Computed values

r2SCAN gives Sr2NiSn6 [P-3m1] a wavelength (dip in reflectance) of 400 nm and a reflectance (dip in reflectance) of 57 %.
r2SCAN gives the Ti-Ru-Rh compound Ti6RuRh5 [#71] a wavelength (dip in reflectance) of 580 nm and a reflectance (dip in reflectance) of 44 %.
r2SCAN+rVV10 predicts that elemental bismuth-V has a wavelength (dip in reflectance) of 420 nm and a reflectance (dip in reflectance) of 72 %.
r2SCAN predicts that ZrRh2Zn [P4/mmm] has a wavelength (dip in reflectance) of 420 nm and a reflectance (dip in reflectance) of 43 %.
r2SCAN+rVV10 gives RbCd4As2P [#166] a wavelength (dip in reflectance) of 560 nm and a reflectance (dip in reflectance) of 31 %.
r2SCAN predicts that Co2HfGa [Fm-3m] has a wavelength (dip in reflectance) of 540 nm and a reflectance (dip in reflectance) of 44 %.
r2SCAN predicts that Cu12ZnGe3 (copper zinc germanide) [#123] has a wavelength (dip in reflectance) of 400 nm and a reflectance (dip in reflectance) of 43 %.
r2SCAN gives the Fe-Rh-Zn compound FeRh2Zn [#123] a wavelength (dip in reflectance) of 490 nm and a reflectance (dip in reflectance) of 58 %.